Calculated properties

ligand exchange [Sn(OH)$_{6}$]²⁻ + C$_{2}$H$_{2}$O$_{4}$ → [Sn(C$_{2}$O$_{4}$)(OH)$_{4}$]²⁻ + 2 H$_{2}$O in water, ligand, in any protonation state: oxalate
functional: PBE0-D3(BJ)/SMD//B3LYP-D4 with 12 explicit outer waters
remark: not checked against measurements, and ωB97M-V/SMD's mean absolute error on binding constants is 1.8 log units
log10 of the equilibrium constant at 25 °C: 16.5

exchange reaction H$_{3}$PO$_{4}$ + [Sb(OH)$_{4}$]⁻ ⇌ H$_{2}$O + [Sb(HPO$_{4}$)(OH)$_{2}$(H$_{2}$O)]⁻ in aq. solution, ligand, in any protonation state: phosphate
functional: r2SCAN-D4/SMD//B3LYP-D4 with 12 explicit outer waters
remark: not checked against measurements, and ωB97M-V/SMD's mean absolute error on binding constants is 1.8 log units
log10 of the equilibrium constant at 25 °C: 8.2

exchange reaction HF + [MoO$_{3}$F(H$_{2}$O)]⁻ ⇌ H$_{2}$O + [MoO$_{2}$F$_{2}$(OH)]⁻ in aq. solution
functional: ωB97M-V/SMD//B3LYP-D4 with no outer waters
remark: not checked against measurements, and ωB97M-V/SMD's mean absolute error on binding constants is 8.1 log units
log10 of the equilibrium constant at 25 °C: 5.8
standard Gibbs energy of reaction at 25 °C: -32.9 kJ/mol

reaction [Hf(OH)$_{4}$(H$_{2}$O)$_{2}$] + HSO$_{4}$⁻ + H⁺ ⇌ [Hf(SO$_{4}$)(OH)$_{2}$(H$_{2}$O)$_{3}$] + H$_{2}$O in aqueous solution, ligand, in any protonation state: sulfate
functional: PBE0-D3(BJ)/SMD//B3LYP-D4 with 12 explicit outer waters
remark: not checked against measurements, and ωB97M-V/SMD's mean absolute error on binding constants is 1.8 log units
log10 of the equilibrium constant at 25 °C: 10.5

[WO$_{2}$F$_{2}$(H$_{2}$O)$_{2}$](aq) + HF(aq) = [WOF$_{3}$(OH)(H$_{2}$O)](aq) + H$_{2}$O
functional: r2SCAN-D4/SMD//B3LYP-D4 with no outer waters
remark: not checked against measurements, and ωB97M-V/SMD's mean absolute error on binding constants is 8.1 log units
log10 of the equilibrium constant at 25 °C: 4.6

conversion of [CrO$_{3}$(OH)]⁻ to [CrO$_{3}$Cl]⁻ in water that consumes one Cl⁻ and one H⁺ and releases one H$_{2}$O
functional: PBE0-D3(BJ)/SMD//B3LYP-D4 with 12 explicit outer waters
remark: not checked against measurements, and ωB97M-V/SMD's mean absolute error on binding constants is 1.8 log units
log10 of the equilibrium constant at 25 °C: -3.5

the aqueous equilibrium [MoO3(OH)]⁻ + C3H4O4 ⇌ [MoO2(C3H2O4)(OH)(H2O)]⁻, ligand, in any protonation state: malonate
functional: ωB97M-V/SMD//B3LYP-D4 with 12 explicit outer waters plus a DLPNO-CCSD(T) correction found without them
remark: not checked against measurements, and ωB97M-V/SMD's mean absolute error on binding constants is 1.8 log units
log10 of the equilibrium constant at 25 °C: 2.6

formation of [SnCl$_{3}$(OH)$_{3}$]²⁻ from [SnCl$_{2}$(OH)$_{4}$]²⁻, Cl⁻ and H⁺ in aqueous solution with release of H$_{2}$O
functional: PBE0-D3(BJ)/SMD//B3LYP-D4 with 12 explicit outer waters
remark: not checked against measurements, and ωB97M-V/SMD's mean absolute error on binding constants is 1.8 log units
log10 of the equilibrium constant at 25 °C: 3.0

[Ge(OH)$_{4}$](aq) + C$_{2}$H$_{5}$NO$_{2}$(aq) = [Ge(C$_{2}$H$_{4}$NO$_{2}$)(OH)$_{3}$](aq) + H$_{2}$O, ligand, in any protonation state: acetohydroxamate
functional: LC-ωPBE-D3(BJ)/SMD//B3LYP-D4 with no outer waters
remark: not checked against measurements, and ωB97M-V/SMD's mean absolute error on binding constants is 8.1 log units
log10 of the equilibrium constant at 25 °C: 2.0

formation of [MoO$_{3}$(C$_{9}$H$_{6}$NO)(OH)]²⁻ from [MoO$_{4}$]²⁻ and C$_{9}$H$_{7}$NO in aqueous solution, ligand, in any protonation state: 8-hydroxyquinolinate
functional: ωB97M-V/C-PCM//B3LYP-D4 with no outer waters
remark: not checked against measurements, and ωB97M-V/SMD's mean absolute error on binding constants is 8.1 log units
log10 of the equilibrium constant at 25 °C: -5.4

exchange reaction HF + [MoO$_{3}$F(H$_{2}$O)$_{2}$]⁻ ⇌ H$_{2}$O + [MoO$_{2}$F$_{2}$(OH)(H$_{2}$O)]⁻ in aq. solution
functional: r2SCAN-D4/SMD//B3LYP-D4 with 12 explicit outer waters
remark: not checked against measurements, and ωB97M-V/SMD's mean absolute error on binding constants is 1.8 log units
log10 of the equilibrium constant at 25 °C: -1.2

the aqueous equilibrium [TaO(OH)3(H2O)2] + NH2OH ⇌ [Ta(NH2O)(OH)4(H2O)] + H2O, ligand, in any protonation state: hydroxylamine
functional: PBE0-D3(BJ)/SMD//B3LYP-D4 with 12 explicit outer waters
remark: not checked against measurements, and ωB97M-V/SMD's mean absolute error on binding constants is 1.8 log units
log10 of the equilibrium constant at 25 °C: 4.6